Calculated properties

* initially bare Cu(100), after adsorbing 15.8 S per nm², 1.01 nm² cell: r²SCAN+rVV10 (remark: a rebuilt layer, which a real surface needn't reach; from a provisional projection) mean ICOHP of the intact back bonds to Cu before the modification (surface Cu bonded to 2 S of the added atoms) -0.83 eV, mean ICOHP of the intact back bonds to Cu after the modification (surface Cu bonded to 2 S of the added atoms) -0.77 eV